{"compound": "a C dangling bond (backed by three Si) near the interface of Al2O3 on 4H-SiC(0001)", "system": "0.9 Å into the 4H-SiC from interface 2, the C face, (000-1), of 4H-SiC against Al2O3, total charge +1, reaction: among the atoms of C-H + H in a bond of the channel, a step that breaks C-Si, C-H and Al-H and forms C-H and C-Al", "method": "DFT-r2SCAN", "remark": "one path at one site in one model; a more direct path may be much lower; the reactants have a lower arrangement; the same calculation in HSE06 missed its lab check", "forward activation energy [eV]": 1.56}
{"compound": "Σ9 (221)[1-10] symmetric tilt grain boundary in bcc Ta", "method": "DFT-PBEsol", "remark": "the same calculation in r2SCAN missed its lab check; may depend on the cell's size", "grain boundary energy [J/m2]": 1.382}
{"compound": "Mn2(CO)10 → Mn(CO)5 + Mn(CO)5 (gas phase)", "method": "B2GP-PLYP-D3(BJ)//ωB97X-D3(BJ)", "remark": "not checked against measurements", "BDE at 0 K [eV]": 2.05}
{"compound": "gas-phase reaction SiH2(NMe2)2 + NH3 → SiH(NH2)(NMe2)2 + H2", "method": "r2SCAN-D4//PBE0-D3(BJ)", "remark": "not checked against measurements; the barrier from the reactants' complex may be much higher", "ΔH^‡ at 298 K for one step, referenced to isolated reactants [kJ/mol]": 126.6}